DFT results

* GeB4O7 (Pmn21): r2SCAN energy separation between the two highest valence bands 0.11 eV